[PBEsol] Hf0.5Zr0.5O2 (polar orthorhombic Pca2₁) doped with Sc on 6.25% of the cation sublattice and charge-balanced by vacancies on 1.56% of O sites, single-domain (111) epitaxial film at 0% in-plane biaxial strain, single Hf15Zr15Sc2O63 SQS, 1 ∥ long axis, 3 ∥ polarization defined relative to the fluorite phase (remark: not checked against measurements): stiffness coefficient C44 = 80 GPa, stiffness coefficient C55 = 81 GPa, stiffness coefficient C66 = 116 GPa
[LDA] polar orthorhombic (Pca21) Hf0.5Zr0.5O2 with Mo on 12.5% of the cation sites and compensating vacancies on 6.25% of the cation sites, stress-free, one quasi-random Zr14Hf12Mo4O64 cell, single domain, axis 1 the long one and 3 along the polarization as counted from fluorite (remark: not checked against measurements): stiffness coefficient C44 = 69 GPa, stiffness coefficient C55 = 65 GPa, stiffness coefficient C66 = 103 GPa
[PBEsol] HfO2 (polar orthorhombic Pca2₁) doped with Al on 6.25% of the cation sublattice and charge-balanced by vacancies on 1.56% of O sites, single-domain (001) epitaxial film at 0% in-plane biaxial strain, single Hf30Al2O63 SQS, 1 ∥ long axis, 3 ∥ polarization defined relative to the fluorite phase (remark: not checked against measurements): stiffness coefficient C44 = 70 GPa, stiffness coefficient C55 = 59 GPa, stiffness coefficient C66 = 102 GPa
[HSE06] Hf0.5Zr0.5O2:(Ge,Ti) in the polar Pca2₁ phase, on 6.25% and 6.25% of cation sites respectively, stress-free, one Hf14Zr14Ge2Ti2O64 SQS, monodomain, 1 = long axis, 3 = polarization direction with fluorite as the nonpolar reference (remark: not checked against measurements; the polar phase is strongly distorted): stiffness coefficient C44 = 75 GPa, stiffness coefficient C55 = 21 GPa, stiffness coefficient C66 = 79 GPa
[LDA] polar Pca2₁ orthorhombic HfO2, (111) thin film under -1% epitaxial strain, equal biaxial, single-domain, Cartesian 1 along the longest lattice vector, 3 along +P with fluorite as the zero of polarization (remark: not checked against measurements): stiffness coefficient C44 = 99 GPa, stiffness coefficient C55 = 108 GPa, stiffness coefficient C66 = 151 GPa
[PBEsol] polar o-phase (Pca21) HfO2 containing uncompensated O vacancies at a site concentration of 3.12%, monodomain (001) epilayer, biaxial strain ε_∥ = +2%, Hf32O62 cell, longest lattice axis as 1, direction of P from the fluorite parent as 3 (remark: not checked against measurements): stiffness coefficient C44 = 86 GPa, stiffness coefficient C55 = 77 GPa, stiffness coefficient C66 = 113 GPa
[r2SCAN] Hf0.5Zr0.5O2:(Y,Ta) in the polar Pca2₁ phase, on 12.5% and 12.5% of cation sites respectively, stress-free, one Hf12Zr12Y4Ta4O64 SQS, monodomain, 1 = long axis, 3 = polarization direction with fluorite as the nonpolar reference (remark: not checked against measurements): stiffness coefficient C44 = 86 GPa, stiffness coefficient C55 = 78 GPa, stiffness coefficient C66 = 119 GPa
[LDA] HfO2 (polar orthorhombic Pca2₁) doped with Sc on 12.5% of the cation sublattice and charge-balanced by vacancies on 3.12% of O sites, single-domain (111) epitaxial film at +2% in-plane biaxial strain, single Hf28Sc4O62 SQS, 1 ∥ long axis, 3 ∥ polarization defined relative to the fluorite phase (remark: not checked against measurements): stiffness coefficient C44 = 70 GPa, stiffness coefficient C55 = 72 GPa, stiffness coefficient C66 = 105 GPa
[PBEsol] ZrO2:(Y,W) in the polar Pca2₁ phase, on 12.5% and 6.25% of cation sites respectively, stress-free, one Zr26Y4W2O64 SQS, monodomain, 1 = long axis, 3 = polarization direction with fluorite as the nonpolar reference (remark: not checked against measurements): stiffness coefficient C44 = 76 GPa, stiffness coefficient C55 = 70 GPa, stiffness coefficient C66 = 101 GPa
[LDA] HfO2:(La,Ta) in the polar Pca2₁ phase, on 6.25% and 6.25% of cation sites respectively, stress-free, one Hf28La2Ta2O64 SQS, monodomain, 1 = long axis, 3 = polarization direction with fluorite as the nonpolar reference (remark: not checked against measurements): stiffness coefficient C44 = 92 GPa, stiffness coefficient C55 = 93 GPa, stiffness coefficient C66 = 132 GPa
[HSE06] Pca2_1 Hf0.5Zr0.5O2:(Gd,Sc) with 3.12% Gd and 3.12% Sc on the cation sublattice and 1.56% charge-compensating V_O on the O sublattice, stress-free, one Hf15Zr15GdScO63 SQS, monodomain, 1 = long axis, 3 = polarization direction with fluorite as the nonpolar reference (remark: not checked against measurements): stiffness coefficient C44 = 88 GPa, stiffness coefficient C55 = 77 GPa, stiffness coefficient C66 = 114 GPa
[PBEsol] Ce-substituted Pca2₁ ZrO2, 6.25% of cation sites, single-domain (111) epitaxial film at +3% in-plane biaxial strain, single Zr30Ce2O64 SQS, 1 ∥ long axis, 3 ∥ polarization defined relative to the fluorite phase (remark: not checked against measurements): stiffness coefficient C44 = 64 GPa, stiffness coefficient C55 = 27 GPa, stiffness coefficient C66 = 69 GPa